Simulation summary

crystal; space group; functional; heat of formation [eV per atom]
orthorhombic SnSTe; I2_12_12_1, orthorhombic; PBEsol; -0.17